First-principles data

We ran r2SCAN meta-GGA on an O atom (bonded to 1 In, 1 Ga and 2 Zn; 2.92 Å from the defect) at an O vacancy (charge +2; the missing O was bonded to 1 In, 1 Ga and 2 Zn; nearest metals Zn at 2.1 Å, Zn at 2.2 Å, Ga at 2.2 Å, In at 2.3 Å and Ga at 2.9 Å) in amorphous InGaZnO4 cooled from the melt at 3 K/ps (remark: not checked against measurements; a learned potential made the glass; without the cell's charged background, about 0.2 eV higher per unit of positive charge; with the core hole its sign may differ) and found that its initial-state contribution to the O 1s binding energy shift from the average over O atoms in the defect-free film is -0.04 eV and its O 1s BE shift (initial state only, same atom, defective minus pristine) is 0.03 eV.